Simulation summary

- OH/H-terminated Si(100)-(2×1) (one of each per dimer, all OH on the same side of the dimer row), band of the C-H stretch of CH2 bonded to C and N (the higher in wavenumber of 2 such; one mode per cell) at the reacting site after the step O-H* + Hf(NEtMe)4 → O-Hf(NEtMe)3* + HNEtMe, 1.2 nm² cell: rev-vdW-DF2 (remark: the product may have lower forms) harmonic wavenumber 2938 cm-1